Computed values

Compound	Space group	Case	Method	Work function [eV]
Pt3GaGe5	Pmn2_1	(310) face	r2SCAN	4.59
HfFeSi2	Pbam	(010) face	r2SCAN	4.09
Lu5Co4Ge10	P4/mbm	(110) face, spin polarization neglected	r2SCAN	3.58
Mg2Ni3Pt	Cmcm	(112) face	r2SCAN	4.00
Sc4AlN3	P6_3/mmc	(10-12) face	r2SCAN	3.05
Ti3Os2SnO	Fd-3m	(110) face	r2SCAN	4.24
MoNiPd	Pmmn	(021) face, spin polarization neglected	r2SCAN	4.81
CaGd2O3	I4/mmm	(110) surface	r2SCAN	3.14